crystal & symmetry & system & functional & remark & substitution energy E$_{sub}$ [eV] \\
\hline
mitrofanovite Pt3Te4 & R-3m & Ir substituting for Pt (next to 3 Pt and 3 Te), 1 in 12 & r2SCAN+SOC & doubtful: it includes the strain energy of another functional's geometry & 0.79 \\
Cu$_{7}$Pd$_{3}$ & P$\bar{1}$, triclinic & Ag$_{\mathrm{Pd}}$ center (next to 12 Cu), 1 in 9 & r2SCAN+rVV10 & doubtful: it includes the strain energy of another functional's geometry & 0.66 \\
IrRu$_{3}$ & P6$_{3}$/mmc, hexagonal & Fe$_{\mathrm{Ru}}$ center, 1 in 18 & r2SCAN & - & 0.24 \\
beta-Ti3Au & Pm-3n & Nb substituting for Au, 1 in 8 & r2SCAN+rVV10 & - & 2.31 \\
IrNi$_{3}$La$_{2}$Ge$_{4}$ & Cmm2, orthorhombic & As$_{\mathrm{Ge}}$ center (next to 2 Ir and 2 Ni), 1 in 12 & r2SCAN & - & -0.29 \\
Ag9Al2Sn & P4/mmm & Fe substituting for Al, 1 in 4 & MACE-MPA-0 (machine-learned potential) & - & 1.61 \\
In$_{4}$PtMg & I4/mcm, tetragonal & Co$_{\mathrm{Pt}}$ center, 1 in 4 & r2SCAN+rVV10 & doubtful & 2.29 \\
MgZnSe2 & Pmc21 & P substituting for Se (site 2 of 2), 1 in 16 & LDA & doubtful: it includes the strain energy of another functional's geometry & 2.63 \\
ZnBeS$_{2}$ & Pna2$_{1}$, orthorhombic & Sb$_{\mathrm{Zn}}$ center, 1 in 8 & r2SCAN+D3(BJ) & - & 4.10 \\
Bi$_{2}$Sb$_{4}$S$_{2}$Te$_{7}$ & P3m1, trigonal & Cl$_{\mathrm{Te}}$ center (site 5 of 7), 1 in 21 & r2SCAN+rVV10 & doubtful: the cells may differ in a second way, such as a distortion that only some of them made, so their differences needn't come from the stated change & -0.72 \\
ordered Ga$_{0.5}$Al$_{0.5}$P & P3m1, trigonal & In$_{\mathrm{Al}}$ center (site 3 of 4), 1 in 16 & LDA & doubtful: it includes the strain energy of another functional's geometry & 0.99 \\
TaAgF$_{6}$ & P4$_{2}$/mcm, tetragonal & Br$_{\mathrm{F}}$ center (site 1 of 2), 1 in 24 & r2SCAN & - & 2.75 \\
LaMg$_{6}$Ca & P$\bar{6}$m2, hexagonal & Pb$_{\mathrm{Mg}}$ center (site 1 of 2), 1 in 36 & r2SCAN & - & -1.06 \\
A15 Nb$_{3}$Ge & Pm$\bar{3}$n, cubic & Na$_{\mathrm{Nb}}$ center, 1 in 24 & PBEsol & - & 2.29 \\
Pd$_{6}$Ca$_{2}$As$_{3}$ & P31m, trigonal & Sc$_{\mathrm{Ca}}$ center, 1 in 6 & r2SCAN+SOC & doubtful: it includes the strain energy of another functional's geometry & 0.45 \\
Pt$_{3}$Fe$_{8}$Mn & P2/m, monoclinic & Ag$_{\mathrm{Pt}}$ center (next to 11 Fe and 1 Mn), 1 in 6 & PBEsol & not the ground state & 1.56 \\